| Compound | Symmetry | System | Functional | Remark | Result |
|---|---|---|---|---|---|
| orthorhombic Mn2IrCu | Pmmm | +2.4% axial strain along [100] at fixed cross-section | PET-OMat-S (machine-learned potential) | - | strain-induced change in total energy 5.116 meV/atom; uniaxial stress σ (positive in tension) 5.058 GPa |
| monoclinic GeSi2O6 | C2 | uniaxially strained by +1% along [010] | rigid-ion Morse (force field) | - | strain-induced change in total energy 0.267 meV/atom; uniaxial stress σ (positive in tension) 0.620 GPa |
| Si3C | R3m | -3% uniaxial strain along [1-100] | MACE-MPA-0 (machine-learned potential) | - | strain-induced change in total energy 3.007 meV/atom; uniaxial stress σ (positive in tension) -2.006 GPa |
| monoclinic Ga2Al2N3P | Cm | uniaxially strained by +3.6% along [010] | MACE-MPA-0 (machine-learned potential) | - | strain-induced change in total energy 8.268 meV/atom; uniaxial stress σ (positive in tension) 5.406 GPa |
| BaCa2Ti3O9 | Cmmm | +1.5% biaxial strain in the (100) plane | PET-OMat-S (machine-learned potential) | - | strain-induced change in total energy 5.529 meV/atom; average in-plane stress (tensile positive) 4.714 GPa |
| hexagonal ScGaO3 | P6_3/mmc | +2% biaxial (0001) strain at constant perpendicular cell length | PET-OMat-S (machine-learned potential) | - | strain-induced change in total energy 11.12 meV/atom; average in-plane stress (tensile positive) 7.446 GPa |
| monoclinic Pt2NiCu3 | Cm | -3% biaxial (001) strain at constant perpendicular cell length | PBEsol | doubtful | strain-induced change in total energy 40.20 meV/atom |
| orthorhombic Mg3CdN2I2 | Cmm2 | uniaxially strained by +2.4% along [010] | PET-OMat-S (machine-learned potential) | - | strain-induced change in total energy 3.951 meV/atom; uniaxial stress σ (positive in tension) 2.280 GPa |